First-principles data

K3Tl(TeO3)2 (P-3) | HSE06 | net magnetic moment: 0.00 μB per atom